formula & symmetry & theory & m$_e$* [m₀] \\
\hline
C2N2S3 & Pnma & optPBE-vdW & 0.87 \\